Computed values

C₂H₄ on W(110) precovered with 0.5 ML O in threefold hollow sites, (2×1) cell, coverage 0.88 per nm², intact by rev-vdW-DF2 => shortest bond length between an C atom of the adsorbate and an W atom of the surface 2.21 angstrom